rVV10 predicts that V2O5 (#2) (-2% uniaxial strain parallel to [100]) has a lowest optical phonon at the zone centre (negative if imaginary) of 75.24 cm⁻¹.
r2SCAN gives RhTa (#123) a lattice constant a of 2.855 Å, a lattice constant c of 3.828 Å, a density of 15.10 g/cm³, a mean distance to the nearest neighbour of 2.782 Å and a mean distance from Rh to its 12 nearest neighbours of 2.807 Å.
PBEsol predicts that ordered Sn0.5Ge0.5Te1.75Se0.25 (#1) has a volume of 33.3 Å³ per atom.
B3LYP gives ordered LiIn0.5Ga0.5Se2 (#82) (at 1.5 GPa) a computed band gap of 3.09 eV.
PET-MAD-S 1.6 (machine-learned potential) gives Zn5HgS5Se (#156) a volume of 21.1 Å³ per atom.
r2SCAN predicts that YLa3O8 (#8) has a hole mass (harmonic mean over directions) of 2.371 m_e.
HSE06 gives AuPt2La (#12) a density of states within about 0.4 eV of the Fermi level of 0.241 states/eV per atom.
r2SCAN predicts that TiCu4Te4 (#121) has a volume of 23.8 Å³ per atom.
TM gives AlSc2N3 (#139) a volume of 10.5 Å³ per atom.
HSE06 gives PbRhHfLi (#216) a computed band gap of 1.58 eV.
HSE06 predicts that ordered AuAlSe0.5S1.5 (#1) has a computed band gap of 1.49 eV.
LDA gives GaCuMg2Te4 (#121) a computed smallest direct gap of 0.921 eV.
r2SCAN predicts that ordered CoSbTe0.25Se0.75 (#146) has a volume of 18.7 Å³ per atom.
rev-vdW-DF2 predicts that Ga2Ag3Ca (#65) (-1% isotropic strain within the (001) plane) has a density of states within about 0.2 eV of the Fermi level of 0.341 states/eV per atom, an energy relative to the unstrained cell of 0.636 meV/atom and a mean in-plane stress, positive in tension of -1.403 GPa.
r2SCAN predicts that PdHfGeSi (#31) has a density of states within about 0.2 eV of the Fermi level of 0.356 states/eV per atom.
Stillinger-Weber (force field) gives ordered Zn0.5Hg0.5Te (#156) (+3% isotropic strain within the (11-20) plane) an energy relative to the unstrained cell of 12.21 meV/atom and a mean in-plane stress, positive in tension of 2.027 GPa.
PBEsol+D3(BJ) gives ordered Cd0.4Hg0.6Se (#160) a computed band gap of 0.00 eV.
r2SCAN predicts that CuWTi (#107) (with the lattice vectors of TiWAl) has a density of states within about 0.2 eV of the Fermi level of 0.999 states/eV per atom, a mean Fermi velocity of 2.780 10⁵ m/s, a Drude plasma energy (mean over directions) of 4.041 eV, a Drude plasma energy (in the basal plane) of 4.239 eV, a Drude plasma energy (along c) of 3.612 eV and a resistivity times mean free path, ρλ (mean over directions) of 10.55 10⁻¹⁶ Ω m².
MACE-MPA-0 (machine-learned potential) gives ordered PdIn0.5Al0.5 (#123) (remark: without LO-TO splitting) a highest zone-center phonon frequency of 262 cm⁻¹.
TPSS predicts that PdNb2 (#129) has a formation energy of -0.21 eV per atom.
TM gives Hf4AlC2Te (P-6m2) a volume of 16.7 Å³ per atom.
LAK gives ordered Ta0.5Nb1.5Sn (#38) (remark: doubtful: it includes the strain energy of another functional's geometry) a formation energy of -0.09 eV per atom.
vdW-DF2 gives Pd2PtSn (P4/mmm) (-3% biaxial strain in the (001) plane) a lowest optical phonon at the zone centre (negative if imaginary) of 60.64 cm⁻¹.
PBEsol gives PdKCsH2 (#160) (with the lattice vectors of CsRbPdH2) a computed smallest direct gap of 2.102 eV.